First-principles data

r2SCAN predicts that Ti5CoGa4 (P4/mmm) has a ΔE_f of -0.47 eV atom⁻¹.
r2SCAN gives Mn2Ni3Ge (R-3m) a ΔE_f of -0.30 eV atom⁻¹.